First-principles data

β-BiNbO4, Ir on the Nb site (site 1 of 2), site fraction 1/4
functional: r2SCAN+D3(BJ)
cell spin magnetic moment: 2 μ_B
largest local magnetic moment (spin contribution): 0.799 μ_B

La3Rh2C2N3 (space group I4/mmm, No. 139), O on the C site, site fraction 1/10
functional: SOGGA
average DOS within approximately ±0.4 eV of the Fermi level: 0.286 states/eV per atom